Computed values

low-density amorphous InGaZnO4 (5.24 g/cm³), O atom (bonded to 2 Ga and 1 Zn; 3.39 Å from the defect) at interstitial H (charge +1; as a hydroxyl; nearest metals Ga at 2.4 Å, Ga at 2.5 Å, Zn at 2.9 Å, Zn at 3.1 Å and Ga at 3.2 Å)
functional: r²SCAN
remark: not checked against measurements; a learned potential made the glass; without the cell's charged background, about 0.2 eV higher per unit of positive charge; with the core hole its sign may differ
O 1s binding energy shift in the initial-state approximation, relative to the O mean in the pristine film: 0.07 eV
change in the atom's initial-state O 1s binding energy on introducing the defect: 0.09 eV